DFT results

Compound & Space group & Case & Method & ΔE relative to the P21 configuration [meV atom⁻¹] \\
\hline
Pd2TeSeS2 & P1 & P1 order with 67% unlike pairs & DFT-PBEsol & -10.06 \\